DFT results

YZn2Ge2 (yttrium zinc germanide) (Cmcm, #63) / PET-OMat-S (machine-learned potential) / heat of formation: -0.39 eV atom⁻¹
intermetallic MnAgZn (P4/nmm, #129), (100) facet, 6.9 Å film / r2SCAN (remark: doubtful: it includes the strain energy of another functional's geometry) / surface energy: 1.13 J/m2
LaAlTa2O8 (lanthanum aluminum tantalum oxide) (Cm, #8), neutral oxygen vacancy (site 4 of 8), 48-atom cell, from the pure elements / MACE-MPA-0+D3(BJ) (machine-learned potential) / energy of formation: 5.56 eV
Ge3PtTe4Y8 (R-3m, #166) / BEEF-vdW / near-Fermi-level density of states (DOS, window half-width ≈ 0.4 eV): 0.434 states/eV per atom
1T-hafnium(IV) sulfide (P-3m1, #164), gadolinium replacing hafnium, 1 in 9 / r²SCAN+D3(BJ) / substitutional energy: 0.90 eV
AsBaCdF (P4/nmm, #129), (100) facet, 6.6 Å film / HSE06 / calculated direct gap Eg,dir: 1.422 eV
intermetallic Mn2IrGa (P4/mmm, #123), germanium replacing gallium, 1 in 8 / PBEsol (remark: not the ground state; doubtful: the average over energy may be far from the value at the Fermi level itself, and can even change the other way) / near-Fermi-level density of states (DOS, window half-width ≈ 0.4 eV): 0.858 states/eV per atom / DOS spin polarization near EF: 5.87 %
AsIn5P2Sb2 (Imm2, #44), (100) facet, 4.4 Å film / LDA (remark: doubtful: it includes the strain energy of another functional's geometry) / surface energy: 0.51 J/m2
AsSb3Te3 (C2/m, #12), neutral antimony-on-arsenic antisite defect, 42-atom cell, from the pure elements / MACE-MPA-0 (machine-learned potential) (remark: doubtful: it includes the strain energy of another functional's geometry) / energy of formation: -0.07 eV
GeSc5Te5 (C2/m, #12), (100) facet, 12.1 Å film / PBEsol / work function φ: 4.08 eV
TaW3Mo2 (P4/mmm) / EAM (force field) / bulk modulus K: 265 GPa
Hg3Zn3S2Se4 (P3m1), neutral Hg-on-Zn antisite (site 3 of 3), 48-atom cell, from the pure elements / mBEEF (remark: doubtful: it includes the strain energy of another functional's geometry) / energy of formation: 1.22 eV
intermetallic CuInSn (F-43m, #216) / GAM (remark: doubtful: it includes the strain energy of another functional's geometry) / heat of formation: 0.15 eV atom⁻¹
Ti4PdAu (P4/mmm) / PET-OMat-S (machine-learned potential) / G_VRH: 40.94 GPa / isotropic Young's modulus in the Voigt–Reuss–Hill (VRH) scheme: 111.2 GPa / elastic modulus C11: 188.5 GPa / elastic modulus C12: 83.77 GPa / elastic modulus C13: 125.3 GPa / elastic modulus C33: 136.0 GPa
intermetallic PdNi4 (I4/m, #87) / SevenNet-l3i5 (machine-learned potential) / lowest zone-center optical phonon frequency (negative if imaginary): 150.8 cm-1
Ni7Al (Fm-3m), Zn substituting for Al, 1 in 4 / r2SCAN / lattice parameter a: 7.004 Å / avg. dopant–NN distance (12 neighbors): 2.481 Å / ΔV/V (per-atom volumes): -0.053 %